DFT results

Q: What does DFT (PBEsol) give for a neutral He interstitial in Ti3WAl2 in P4/mmm (24-atom cell)?
A: The DOS within ~0.4 eV of EF is 0.718 states/eV per atom.